{"compound": "amorphous InGaZnO4", "system": "O atom (bonded to 2 In, 1 Ga and 1 Zn; 3.47 Å from the defect) at an O vacancy (charge +2; the missing O was bonded to 1 In and 3 Zn; nearest metals Zn at 2.0 Å, Zn at 2.1 Å, In at 2.3 Å, Zn at 2.6 Å and In at 3.2 Å)", "method": "HSE06 on r2SCAN geometries", "remark": "such values missed their lab check; a learned potential made the glass", "¹⁷O C_Q [MHz]": -1.55}
{"compound": "non-crystalline In–Ga–Zn oxide with [In]:[Ga]:[Zn] = 4:2:3", "system": "O atom (bonded to 2 In and 1 Zn at 1.87 to 2.13 Å), defect-free, quenched sample 5", "method": "r²SCAN", "remark": "such values missed their lab check; a learned potential made the glass", "¹⁷O C_Q [MHz]": 4.15, "EFG asymmetry parameter η": 0.40}
{"compound": "amorphous indium gallium oxide with an atomic In:Ga ratio of 3:1", "system": "O atom (bonded to 3 In and 1 Ga; to 2 In and 1 Ga without the defect; 2.06 Å from the defect) at an O vacancy (charge +2; the missing O was bonded to 2 In and 2 Ga; nearest metals In at 2.2 Å, Ga at 2.4 Å, In at 2.5 Å, Ga at 2.6 Å and Ga at 3.4 Å)", "method": "LAK on r2SCAN geometries", "remark": "such values missed their lab check; a learned potential made the glass; includes a lasting rearrangement of the glass", "¹⁷O C_Q [MHz]": 3.38}
{"compound": "amorphous indium gallium oxide with an atomic In:Ga ratio of 1:2", "system": "O atom (bonded to 1 In and 2 Ga at 1.86 to 2.17 Å), defect-free, quenched sample 1", "method": "LAK on r2SCAN geometries", "remark": "such values missed their lab check; a learned potential made the glass", "¹⁷O C_Q [MHz]": -4.23}
{"compound": "non-crystalline In–Ga–Zn oxide with [In]:[Ga]:[Zn] = 3:1:2", "system": "O atom (bonded to 3 In; 3.24 Å from the defect) at an O vacancy holding one H (charge +1; as H on metal; the missing O was bonded to 2 In and 2 Zn; nearest metals Zn at 1.9 Å, In at 2.1 Å, In at 2.9 Å, Zn at 3.1 Å and Ga at 3.1 Å)", "method": "r²SCAN", "remark": "such values missed their lab check; a learned potential made the glass", "¹⁷O C_Q [MHz]": 4.34, "EFG asymmetry parameter η": 0.54}
{"compound": "amorphous In-Ga-Zn oxide (In:Ga:Zn = 1:3:6)", "system": "O atom (bonded to 2 Ga and 2 Zn; 3.30 Å from the defect) at interstitial H (charge +1; as a hydroxyl; nearest metals Zn at 2.4 Å, Ga at 2.5 Å, Zn at 2.6 Å, Zn at 2.8 Å and Zn at 2.9 Å)", "method": "r²SCAN", "remark": "such values missed their lab check; a learned potential made the glass", "¹⁷O C_Q [MHz]": 3.49, "EFG asymmetry parameter η": 0.57}
{"compound": "non-crystalline In–Ga–Zn oxide with [In]:[Ga]:[Zn] = 2:3:1", "system": "O atom (bonded to 1 In and 2 Ga; 2.55 Å from the defect) at interstitial H (charge +1; as a hydroxyl; nearest metals Ga at 2.6 Å, Zn at 2.6 Å, Ga at 2.6 Å, Ga at 2.9 Å and Ga at 3.3 Å)", "method": "LAK on r2SCAN geometries", "remark": "such values missed their lab check; a learned potential made the glass", "¹⁷O C_Q [MHz]": 5.71}
{"compound": "amorphous Ga2O3", "system": "O atom (bonded to 3 Ga; 3.16 Å from the defect) at interstitial H (charge -1; as a hydroxyl; nearest metals Ga at 2.5 Å, Ga at 2.5 Å, Ga at 2.6 Å, Ga at 2.7 Å and Ga at 2.7 Å)", "method": "HSE06 on r2SCAN geometries", "remark": "such values missed their lab check; a learned potential made the glass; metals trap two of the electrons, and in HSE06 such forms are almost never as stable as charge +1; includes a lasting rearrangement of the glass", "¹⁷O C_Q [MHz]": 4.94}